First-principles data

## ordered Hf₀.₅Zr₀.₅WO₅ (space group P1, No. 1)
DFT-LDA results
formation energy referenced to the Cc phases of ZrWO₅ and HfWO₅: 0.211 meV atom⁻¹